Simulation summary

1. Ti2GeO6 [C2]: PBEsol (remark: doubtful) harmonic mean of the directional hole effective masses 2.539 m_0
2. SnBiInTe4 [R3m], sheet, 1 layer: rev-vdW-DF2 mean nearest-neighbor separation 3.050 Å, vertical height h between the lowest and highest atoms 10.99 Å, a-axis length 4.365 Å